binary-encounter-Bethe (BEB) theory on G0W0 levels//ωB97X-D3(BJ) gives gaseous NF (name: nitrogen monofluoride) (remark: this method missed its lab check) a peak total electron-impact ionisation cross-section of 2.82 Å².